{"compound": "ZrTi2Nb6", "space_group": "C2/m", "system": "(100) surface, 9.6 Å film", "method": "PBEsol", "work function Φ [eV]": 3.64}
{"compound": "ZrRu2Si2", "space_group": "I4/mmm", "system": "(100) surface, 8.1 Å film", "method": "vdW-DF-cx", "work function Φ [eV]": 4.86}